{"formula": "Cd5ZnS2Te4", "sg": "No. 8", "xc": "PET-OMat-S (machine-learned potential)", "atomic volume [Å³ per atom]": 31.5}
{"formula": "CdSbO2F", "sg": "No. 11", "case": "uniaxial strain ∥ [010]: +1%", "xc": "r2SCAN+D3(BJ)", "atomic volume [Å³ per atom]": 15.3}